trigonal LiHf2N3 [P-3m1, no. 164] was studied in PET-OMAD-S+D3(BJ) (machine-learned potential), where its heat of formation equals -1.8 eV atom⁻¹.
tetragonal Li2CdSnS4 [I-42m, no. 121] was studied in r²SCAN, where its heat of formation equals -1.0 eV atom⁻¹.
Within HSE06, orthorhombic Sn4C3O [Cmmm, no. 65] (remark: doubtful: it includes the strain energy of another functional's geometry) is found to have a heat of formation of 0.8 eV atom⁻¹.
Within RPA@r2SCAN, trigonal ordered Cs0.5K0.5Te0.5Se0.5 [P3m1, no. 156] is found to have a heat of formation of -1.1 eV atom⁻¹.